When a Mo₀.₂₅W₀.₇₅Se₂/MoTe₂ van der Waals heterostructure is calculated with r2SCAN+rVV10, the interlayer binding energy per unit area is 17.2 meV/Å², the d_interlayer is 3.73 Å and the interfacial dipole step ΔV is 0.0187 eV.
When a MoSeS/PtTeS van der Waals heterostructure is calculated with r2SCAN+rVV10, the interlayer binding energy per unit area is 16.5 meV/Å², the d_interlayer is 3.28 Å and the interfacial dipole step ΔV is -0.110 eV.
We ran r2SCAN+rVV10 on a BiI₃/HfNBr van der Waals heterostructure and found that its interlayer binding energy per unit area is 10.7 meV/Å², its d_interlayer is 3.67 Å and its interfacial dipole step ΔV is 0.0290 eV.
When a MoTeSe/WSe₂ van der Waals heterostructure is calculated with r2SCAN+rVV10, the interlayer binding energy per unit area is 17.5 meV/Å², the d_interlayer is 3.52 Å and the interfacial dipole step ΔV is 0.0604 eV.
We ran r2SCAN+rVV10 on a BiOBr/ZrSe₃ van der Waals heterostructure and found that its interlayer binding energy per unit area is 13.1 meV/Å², its d_interlayer is 3.52 Å and its interfacial dipole step ΔV is -0.0281 eV.
We ran r2SCAN+rVV10 on a WSSe/SiH van der Waals heterostructure and found that its interlayer binding energy per unit area is 10.0 meV/Å², its d_interlayer is 2.75 Å and its interfacial dipole step ΔV is 0.0110 eV.
We ran r2SCAN+rVV10 on a PtSSe/PdSe₂ van der Waals heterostructure and found that its interlayer binding energy per unit area is 15.3 meV/Å², its d_interlayer is 3.30 Å and its interfacial dipole step ΔV is 0.00614 eV.
We ran r2SCAN+rVV10 on an In2Se3-down/SnSe₂ van der Waals heterostructure (remark: unreliable, as it has next to no gap) and found that its interlayer binding energy per unit area is 12.0 meV/Å², its d_interlayer is 3.48 Å and its interfacial dipole step ΔV is -0.0628 eV.
We ran r2SCAN+rVV10 on a MoSSe/MoSi₂N₄ van der Waals heterostructure and found that its interlayer binding energy per unit area is 19.0 meV/Å², its d_interlayer is 3.38 Å and its interfacial dipole step ΔV is 0.140 eV.
We ran r2SCAN+rVV10 on InOBr on HfNI and found that its interlayer binding energy per unit area is 11.8 meV/Å², its d_interlayer is 3.62 Å and its interfacial dipole step ΔV is 0.0331 eV.
We ran r2SCAN+rVV10 on WS2 on In2Se3-up and found that its interlayer binding energy per unit area is 15.5 meV/Å², its d_interlayer is 3.41 Å and its interfacial dipole step ΔV is -0.146 eV.
We ran r2SCAN+rVV10 on a PtSe₂/HfNCl van der Waals heterostructure and found that its interlayer binding energy per unit area is 12.9 meV/Å², its d_interlayer is 3.47 Å and its interfacial dipole step ΔV is 0.104 eV.
When a MgI₂/SnSe₂ van der Waals heterostructure is calculated with r2SCAN+rVV10, the interlayer binding energy per unit area is 10.3 meV/Å², the d_interlayer is 3.71 Å and the interfacial dipole step ΔV is -0.0786 eV.
We ran r2SCAN+rVV10 on a Cu₂WS₄/MoSi₂N₄ van der Waals heterostructure and found that its interlayer binding energy per unit area is 15.5 meV/Å², its d_interlayer is 3.23 Å and its interfacial dipole step ΔV is 0.0804 eV.
When a PtS₂/InSe van der Waals heterostructure is calculated with r2SCAN+rVV10, the interlayer binding energy per unit area is 12.8 meV/Å², the d_interlayer is 3.32 Å and the interfacial dipole step ΔV is 0.0561 eV.
We ran r2SCAN+rVV10 on a ZrSeS/Bi₂Te₂S van der Waals heterostructure and found that its interlayer binding energy per unit area is 13.8 meV/Å², its d_interlayer is 3.46 Å and its interfacial dipole step ΔV is 0.129 eV.